Simulation summary

1. Mn2BrCl3 (P21): r2SCAN+U+rVV10 calculated band gap 3.75 eV
2. ReBr4 (Cmmm): r2SCAN+rVV10 magnetic moment per atom 0.00 μ_B/atom
3. SnCuY2Sb4 (#121): r2SCAN meta-GGA density 6.81 g/cm3, energy relative to the most stable decomposition products 240 meV atom⁻¹, E_coh per atom 3.66 eV per atom, DOS at EF 0.47 per eV per atom
4. ZrNiB2 (Pnma): DFT (PBE) heat of formation -0.73 eV per atom
5. GdLiSe2 (#166): r2SCAN meta-GGA incompressibility 43 GPa
6. CaNi4B4 (P42/nmc): DFT (PBE) density 5.89 g/cm3, energy relative to the most stable decomposition products 66 meV atom⁻¹, E_coh per atom 5.41 eV per atom, DOS at EF 0.52 per eV per atom
7. Hg2Pd3Na3 (#122): r2SCAN meta-GGA magnetic moment per atom 0.00 μ_B/atom
8. HfCaN2 (#166), (10-14)-oriented surface, against: water: band alignment (HSE06, as a correction to r2SCAN) CBM energy above the H⁺/H₂ level at pH 7 (HSE06) 1.67 eV, OER driving force of photogenerated holes at pH 7 from HSE06 -1.44 eV, min(HER margin, OER margin) at pH = 7 from HSE06 -1.44 eV
9. BiF3 (P63/mmc): HSE06 hybrid DFT calculated band gap 6.78 eV
10. BaMgZnAs2 (I-4m2): r2SCAN meta-GGA V/N 24.3 Å3/atom
11. TiCsF4 (#123): DFT (PBEsol) density 4.12 g/cm3, DOS at EF 0.65 per eV per atom
12. Ba4Sr2Ta2O11 (I4/m): HSE06 hybrid DFT magnetic moment per atom 0.00 μ_B/atom